Simulation summary

LAK on r2SCAN geometries gives an In atom (neighbours O at 2.00, 2.05, 2.09 and 2.21 Å; nearest metal Zn at 2.96 Å; 2.36 Å from the defect) at an O vacancy (charge +2; the missing O was bonded to 3 In and 1 Zn; nearest metals In at 2.2 Å, Zn at 2.3 Å, In at 2.4 Å, In at 2.6 Å and Ga at 3.1 Å) in InGaZnO4 in the amorphous phase (remark: such values missed their lab check, which had only other elements; a learned potential made the glass) a quadrupole coupling C_Q of ¹¹⁵In of -389 MHz and a field-gradient asymmetry η of 0.64.
HSE06 on r2SCAN geometries predicts that an In atom (bonded to 5 O at 2.04 to 2.22 Å) in amorphous mixed oxide of indium, gallium and zinc in the atomic proportions 4:1:1 (pristine, quenched model 3) (remark: such values missed their lab check, which had only other elements; a learned potential made the glass) has a quadrupole coupling C_Q of ¹¹⁵In of -321 MHz.